Simulation summary

Within r2SCAN with independent particles and HSE06's gap, at long wavelengths, ordered Ga<sub>0.5</sub>Al<sub>1.5</sub>Te<sub>3</sub> in Pm (gap: HSE06, wavelength: 589, thickness: 500) is found to have a long-wave refractive index by independent particles of 2.72 and a long-wave birefringence by independent particles of 0.078.

Within HSE06, HfZrON<sub>2</sub> in Ibca is found to have a theoretical band gap of 2.85 eV.

Tb<sub>2</sub>Au<sub>2</sub>Sn in P4/mbm was studied in r2SCAN, where its ratio of the second-greatest to the greatest of the three principal plasma energies equals 0.52, its share of sunlight that a flat surface absorbs equals 38 %, its transmittance of daylight through a film 10 nm thick equals 22 %, its plasmonic quality −ε1/ε2 at 633 nm equals 0.01, its reflectance at 633 nm equals 60 % and its contrast of the reflectance between polarisations at 633 nm equals 8 points.

Li4Bi3 in Immm (wavelength: 633, thickness: 10) was studied in r2SCAN, where its least plasma energy over polarisations equals 4.23 eV, its ratio of the second-greatest to the greatest of the three principal plasma energies equals 0.57, its width of the clear window above the lowest plasmon equals 0.00 eV, its reflectance at 633 nm equals 54 %, its plasmonic quality −ε1/ε2 at 633 nm equals 0.50 and its lightness L* equals 78.

Li<sub>2</sub>BaTb<sub>2</sub>Sc<sub>2</sub>Te<sub>6</sub> in R-3m was studied in r2SCAN (remark: 4f moments left out), where its magnetic moment equals 0.00 μB/atom.

InSn2Se4 in R-3m was studied in optB86b-vdW, where its density equals 6.04 g/cm³, its energy above competing phases equals -4 meV/atom and its states at Fermi level equals 0.38 per eV per atom.

Within HSE06, PbCd<sub>2</sub>TiO<sub>6</sub> in R3 is found to have a theoretical least direct gap of 2.61 eV.

Within phonons alone in r2SCAN, at 300 K, MgTi<sub>2</sub>N<sub>3</sub> in C2/m (spin-orbit: if heavy) is found to have a phonon-limited resistivity at 300 K of 31.43 μΩ cm and a mean free path of electrons at 300 K in r2SCAN, with any correction for spin-orbit coupling of 4.5 nm.

a half-Heusler ScAuSn(100) slab was studied in r2SCAN (remark: may be polar), where its surface energy equals 1.52 J/m2.

Sr2Y3N4 in R-3m was studied in PBEsol, where its magnetic moment equals 0.00 μB/atom.

Within r2SCAN, CsNa<sub>2</sub>Be<sub>6</sub>(BO<sub>3</sub>)<sub>5</sub> in C2 (remark: without LO-TO splitting) is found to have a highest zone-center phonon of 1476 cm-1.

Within r2SCAN, CdAl<sub>2</sub>SnSb<sub>4</sub> in I-4 is found to have a density of 5.01 g/cm³, an energy above competing phases of 11 meV/atom and a cohesive energy of 2.87 eV/atom.

Within r2SCAN+rVV10, GeS<sub>2</sub> in P-4m2 is found to have a density of 3.36 g/cm³, an energy above competing phases of 34 meV/atom and a cohesive energy of 3.77 eV/atom. When GeS2 (orthorhombic, Fdd2) is measured, the density is 3.01 g/cm³. When GeS2 (phase not stated) is measured, the cohesive energy is 3.63 eV per atom (heats of formation).

Within r2SCAN+rVV10, ordered YSe<sub>0.75</sub>S<sub>0.25</sub> in Pm-3m is found to have a density of 5.64 g/cm³, an energy above competing phases of 29 meV/atom, a cohesive energy of 5.65 eV/atom and a states at Fermi level of 0.48 per eV per atom.

Within HSE06+D3, MgIn<sub>4</sub>Se<sub>6</sub> in P-3m1 is found to have a theoretical band gap of 1.32 eV.

Mg<sub>2</sub>Ti<sub>3</sub>C<sub>2</sub>O<sub>3</sub> in R-3m was studied in r2SCAN, where its density equals 4.43 g/cm³, its cohesive energy equals 6.24 eV/atom and its states at Fermi level equals 0.213 per eV per atom.

Within r2SCAN, a Ta<sub>9</sub>Ir<sub>8</sub>AuGa<sub>2</sub>Si<sub>7</sub>(105) slab in I-4m2 (remark: may be polar) is found to have a surface energy of 2.54 J/m2.

CsCaLaNi<sub>6</sub>P<sub>6</sub> in P4/nmm was studied in r2SCAN, where its spin polarisation of the current, negative for the minority spin equals 0.00 %, its lowest plasma frequency of any direction equals 0.48 eV, its highest plasma frequency of any direction equals 4.50 eV, its resistivity times mean free path equals 16.3 10⁻¹⁶ Ω m², its resistivity times mean free path, along the best axis equals 11.0 10⁻¹⁶ Ω m² and its resistivity times mean free path, along the worst axis equals 635.9 10⁻¹⁶ Ω m².

RbTlEr<sub>4</sub>Ta<sub>2</sub>W<sub>4</sub>O<sub>24</sub> in P-1 was studied in r2SCAN, where its bulk modulus equals 63 GPa.

Within HSE06, BiSc<sub>3</sub>Se<sub>6</sub> in C2/m is found to have a theoretical band gap of 2.31 eV.

In<sub>11</sub>HfSn<sub>4</sub>O<sub>24</sub> in C2 (wavelength: 633, thickness: 10) was studied in r2SCAN+rVV10, where its least plasma energy over polarisations equals 0.81 eV, its ratio of the second-greatest to the greatest of the three principal plasma energies equals 0.54, its width of the clear window above the lowest plasmon equals 0.63 eV, its reflectance at 633 nm equals 15 %, its plasmonic quality −ε1/ε2 at 633 nm equals 0.00 and its lightness L* equals 41.

Within full matrix elements in PBEsol, on HSE06's bands, TmAgGeTe3 in P3m1 (carriers: holes) is found to have a hole mobility from full matrix elements of 77 cm²/(V s).

Within r2SCAN, LiBaSn in P6<sub>3</sub>/mmc is found to have a largest atomic moment of 0.21 μB, a magnetisation of 0.09 T and a size of the spin polarisation at Fermi level of 46 %.

Within r2SCAN, Pd3CuZn5 in P-31m is found to have a volume of 13.7 Å³/atom.